rSCAN gives a sheet of Bi2Sb2SeTe5 a calculated smallest direct gap of 1.212 eV.
PBEsol predicts that cubic PbTiO$_{3}$ has a calculated smallest direct gap of 1.622 eV.
TPSS predicts that trigonal LaYO$_{3}$ (No. 156) (biaxially strained by +2.4% in the (0001) plane, cell otherwise fixed) has a calculated band gap of 4.07 eV.
r²SCAN gives rhombohedral ordered Cd$_{0.2}$Hg$_{0.8}$S (No. 160) (biaxially strained by -2.4% in the (0001) plane, cell otherwise fixed) (remark: doubtful: the gap is so narrow that the bands may be crossed or inverted) a calculated band gap of 0.12 eV.
PBEsol gives orthorhombic MgGeZn$_{2}$O$_{4}$ (No. 46) (at the lattice parameters of MgCdZn$_{2}$O$_{4}$) a mean distance to the nearest neighbour of 1.984 Å and a mean distance from the Ge site to its 4 nearest neighbours of 2.148 Å.
PBEsol0 gives rhombohedral ordered Hg$_{0.5}$Zn$_{0.5}$Te (No. 160) a calculated band gap of 1.44 eV.
WC predicts that orthorhombic ordered NiGe$_{0.5}$Si$_{0.5}$ (No. 31) (biaxially strained by +3% in the (001) plane) has a density of states within about 0.2 eV of the Fermi level of 0.281 states/eV per atom.
PBEsol gives hexagonal Mg$_{3}$Y$_{2}$In$_{3}$ (No. 187) a volume of 26.3 Å³ per atom.